Co(acac) adsorbed on Si-terminated CoSi2(111), acac: acetylacetonate
functional: RPBE//rev-vdW-DF2
remark: the same calculation in rev-vdW-DF2 missed its lab check
formation energy ΔE<sub>f</sub> with respect to solid cobalt and gaseous CH<sub>4</sub>, H<sub>2</sub>O and H<sub>2</sub>: 6.06 eV

2×1 reconstruction of the clean Si(001) surface, reaction NH3(g) → NH2* + H* (dissociative adsorption) at neighbouring atoms of two dimers in one row (bare Si and bare Si), periodic surface cell, 2.36 nm²
functional: transition-state theory on RPBE//r2SCAN+rVV10
remark: r2SCAN+rVV10 missed its lab check on barriers; the path was followed in a higher electronic state
log10 k<sub>ads</sub>→TS (k in s⁻¹) at 1000 °C: 9.0